substitutional silicon on the indium site with additional hydrogen in the vicinity of the amorphous Al2O3/bixbyite In2O3(001) interface, 3.7 Å inside the bixbyite In2O3 layer, measured from interface 1 by HISS (remark: one site in one model; shallow levels aren't counted) → charge state q of lowest formation energy for EF from VBM to CBM of bixbyite In2O3 2 e